the HfZrCoAs(1 0 0) surface (#11) (9.9 Å film) was studied in PBEsol+DMFT, where its maximum long-time d-shell magnetic moment in the paramagnetic phase equals 0.120 Bohr magnetons, its highest instantaneous on-site magnetic moment of the d electrons equals 1.444 Bohr magnetons and its m*/m_band equals 1.080.

the BiGaO3(1 0 0) surface (#62) (8.4 Å film) was studied in DFT-r2SCAN, where its CBM depth below vacuum equals 3.0 eV.

the NbCo2Cu(1 1 0) surface (#225) (10.2 Å film) was studied in DFT-PBEsol, where its surface energy per unit area equals 2.6 J m⁻².

La_{Ba} in BaYBSe4 (#11) (1 in 8) was studied in DFT-HSE06, where its theoretical widest band gap in the vicinity of the Fermi level equals 1.949 eV and its theoretical HOMO-LUMO energy gap ΔEHL equals 0.000 eV.

Within DFT-r2SCAN, the MoGaO4(1 1 0) surface (#109) (9.2 Å film) is found to have a surface energy per unit area of 1.1 J m⁻².

Within DFT-r2SCAN, Va_{Ga}[0] (site 2 of 2) in Ag2Ga3Al6 (#166) (44-atom cell, from the pure elements) (remark: doubtful) is found to have a defect formation enthalpy ΔHf of 0.3 eV.

the LiP(0 1 0) surface (#14) (4.9 Å film) was studied in DFT-PBEsol (remark: doubtful), where its electron work function equals 4.1 eV.

As_{Nb} in cubic Nb3Sn (1 in 24) was studied in BLYP, where its density of states N(E) averaged over approximately EF ± 0.4 eV equals 0.975 states/eV per atom.

Within HISS, Cr3Sn (Pm-3n) is found to have a density of states N(E) averaged over approximately EF ± 0.4 eV of 0.594 states/eV per atom.

Va_{Mo}[0] (next to 8 W) in TaW3Mo4 (#47) (32-atom cell) was studied in DFT-r2SCAN, where its mean outward relaxation of the nearest neighbours around the defect equals -0.027 Å and its largest host-atom relaxation distance equals 0.039 Å.

the V3B4(0 1 0) surface (#71) (4.5 Å film) was studied in DFT-HSE06 (remark: doubtful: it includes the strain energy of another functional's geometry), where its surface energy per unit area equals 4.5 J m⁻².

Within r2SCAN+SOC, Ge substituting for Ir in NbIr (P4/mmm) (1 in 16) is found to have a density of states N(E) averaged over approximately EF ± 0.4 eV of 0.743 states/eV per atom.

the BaBiS2F(1 0 0) surface (#129) (10.5 Å film) was studied in DFT-HSE06, where its mean nearest-neighbour distance equals 2.571 Å, its film thickness t from the outermost nuclear positions equals 8.997 Å and its minimum interatomic distance equals 2.383 Å.

Within DFT-r2SCAN, InTeS2 (#166) is found to have a volume of 26 Å3/atom.

Within DFT-HSE06, the TiNiAg(1 1 0) surface (#107) (11.2 Å film) is found to have a density of states N(E) averaged over approximately EF ± 0.2 eV of 0.424 states/eV per atom.

Va_{Ir}[0] in Ir4Ni5 (#139) (27-atom cell) was studied in DFT-r2SCAN, where its density of states N(E) averaged over approximately EF ± 0.4 eV equals 1.435 states/eV per atom.